crystal  space group  case  method  remark  work function [eV]
Mg3Zn2In  P4/mmm  (110) surface, 6.9 Å film  HISS  doubtful: the cells may differ in a second way, such as a distortion that only some of them made, so their differences needn't come from the stated change  4.02
Ta5Pt  C2/m  (100) face, t_film = 14.4 Å  r2SCAN meta-GGA  -  4.13
Ru2Ir3Zn  P4/mmm  (110) face, t_film = 7.6 Å  DFT-LDA  -  4.97
full-Heusler TiMn2Ge  Fm-3m  (110) surface, 4.1 Å film  DFT (PBEsol)  doubtful  4.24
La2Sc  R32  (10-10) surface, 7.1 Å film  HSE12s+SOC  -  2.83
Y2ScAu2  P4/mbm  (100) face, t_film = 11.9 Å  BLYP  -  2.36
W5As4  I4/m  (110) face, t_film = 6.8 Å  r²SCAN+SOC  -  4.11
Ti5In2Bi  I4/mmm  (100) face, t_film = 8.4 Å  HSE06 hybrid DFT  -  4.13
CoIn2  I4/mcm  (101) face, t_film = 6.3 Å  PBEsol+SOC  -  4.42
Y2AuCuSi2  P-6m2  (11-20) face, t_film = 8.3 Å  r²SCAN+SOC  -  3.87
Ti2Cr2C3N  R-3m  (11-20) face, t_film = 7.3 Å  DFT (PBEsol)  -  4.34
Ti2RhSi2  C2/m  (100) face, t_film = 8.6 Å  vdW-DF2  -  4.48